At the PBEsol level, CaFe2HfO6 [R3] (remark: not the ground state; doubtful) shows a second-order elastic constant C44 of 64.20 GPa, a highest Γ-point phonon frequency of the simulation cell of 603.1 1/cm, a VRH Poisson's ratio of 0.325, a speed of sound (longitudinal, polycrystalline) of 6.184 km/s, a transverse sound velocity v_t of the polycrystalline aggregate of 3.150 km/s and a Debye temperature Θ_D from the average sound velocity of 476.3 K.

At the MACE-MPA-0 (machine-learned potential) level, tetragonal W₄Rh [No. 139] shows a second-order elastic constant C44 of 100.5 GPa, a VRH Poisson's ratio of 0.367, a speed of sound (longitudinal, polycrystalline) of 4.603 km/s, a transverse sound velocity v_t of the polycrystalline aggregate of 2.111 km/s and a Debye temperature Θ_D from the average sound velocity of 283.6 K.

At the PET-OMat-S (machine-learned potential) level, rhombohedral Mn₃ZnS₂Te₂ [No. 160] (remark: not the ground state) shows a second-order elastic constant C44 of 1.25 GPa and a VRH Poisson's ratio of 0.422.

According to PET-MAD-S 1.6 (machine-learned potential), tetragonal SrZn₃Si [No. 107] has a second-order elastic constant C44 of 51.96 GPa, a VRH Poisson's ratio of 0.229, a speed of sound (longitudinal, polycrystalline) of 4.666 km/s, a transverse sound velocity v_t of the polycrystalline aggregate of 2.765 km/s and a Debye temperature Θ_D from the average sound velocity of 341.0 K.